Calculated properties

formula  system  method  remark  result
ZnO:S (wurtzite, 8.33% of anion sites substituted)  monodomain state, Zn₄₈O₄₄S₄ cell at its equilibrium lattice parameters  r2SCAN  not checked against measurements  elastic stiffness coefficient c11 (Voigt notation) 197 GPa; elastic stiffness coefficient c12 (Voigt notation) 117 GPa; elastic stiffness coefficient c13 (Voigt notation) 105 GPa; elastic stiffness coefficient c33 (Voigt notation) 216 GPa; elastic stiffness coefficient c44 (Voigt notation) 37 GPa
α-cristobalite SiO2(101) with 4.9 single silanols per nm²  reaction O-Si(SiCl3)Cl2* + H2O → O-SiCl2(OH)* + SiHCl3 (co-reactant's ligand exchange; following O-H* + Si2Cl6 → O-Si(SiCl3)Cl2* + HCl; the grafted Si is bonded to one O of the surface; SiCl3 = trichlorosilyl), 1.63 nm² cell  r2SCAN+rVV10  -  highest occupied level of the slab relative to the vacuum level before the reaction -7.78 eV; position of the initial slab's lowest empty electronic state relative to E_vac -1.76 eV
polar Pca2₁ phase of ZrO₂ doped with N on 3.12% of anion sites and compensated by vacancies on 1.56% of O sites  (111) film, -2% biaxial strain, Zr₃₂O₆₁N₂ supercell, uniform switching with O crossing the cation planes via Pbcm  PBEsol  not checked against measurements  activation barrier for ferroelectric switching 135.9 meV per formula unit; ΔE(reversed − initial), same dopant site occupancy 17.3 meV per formula unit; spontaneous polarization Ps (half the switched charge along c) 66.7 μC cm⁻²
single Ti atom on S-deficient freestanding monolayer 1T-ZrS₂, with a closest pair of S atoms removed from the top and bottom surfaces  -  rev-vdW-DF2 on r2SCAN+rVV10 geometries  the same calculation in r2SCAN+rVV10 missed its lab check; includes a lasting relaxation of the sheet; the empty opening is metastable  ETS for penetration vs. adatom on the pristine sheet 1.20 eV
gaseous Se(OEt)  name: ethoxoselenium  G0W0@ωB97X-D3(BJ)//ωB97X-D3(BJ)  not checked against measurements  binding energy of occupied level 13, counted from the highest, with levels of like energy grouped 16.7 eV; binding energy of occupied level 14, counted from the highest, with levels of like energy grouped 19.8 eV; binding energy of occupied level 15, counted from the highest, with levels of like energy grouped 20.2 eV; binding energy of occupied level 16, counted from the highest, with levels of like energy grouped 21.9 eV; binding energy of occupied level 17, counted from the highest, with levels of like energy grouped 24.7 eV; binding energy of occupied level 18, counted from the highest, with levels of like energy grouped 31.7 eV
cubic diamond (C)  substitutional Y impurity, charge +2, spin 3/2, about C3v symmetry, nucleus: C with 4 C at 1.51 to 1.57 Å and 1 Y at 2.39 Å, 1.51 Å from the atom with the most spin, mean of 3 alike  r2SCAN on HSE06 geometries  the ground state is unsure  N↑ − N↓ in the atom's Voronoi cell 0.006 electrons
reaction of gaseous Ta((CH₃)₃CN)(N(CH₃)₂)3 and SiH₂Cl₂ to Ta((CH₃)₃CN)(N(CH₃)₂)2(SiHCl₂) plus HN(CH₃)₂  -  transition-state theory with Eckart tunneling on ωB97M-V//ωB97X-D3(BJ)  not checked against measurements  log10 P_rxn (per collision, T = 100 °C, high-pressure limit) -18.2; log10 P_rxn (per collision, T = 200 °C, high-pressure limit) -15.6; log10 P_rxn (per collision, T = 300 °C, high-pressure limit) -13.9; log10 P_rxn (per collision, T = 400 °C, high-pressure limit) -12.7
an O vacancy with added Cl near the interface of amorphous HfO2 on amorphous SiO2  2.7 Å into the amorphous HfO2 from interface 1  HSE06  one site in one model; not checked against measurements  Eb(Cl) at constant q = +1 (vs. free Cl atom, Eb > 0 means bound) 3.20 eV; Eb(Cl) at constant q = 0 (vs. free Cl atom, Eb > 0 means bound) 3.09 eV; energy required to remove the Cl atom to a free atom, with the Fermi level at the CBM of amorphous HfO₂ 4.81 eV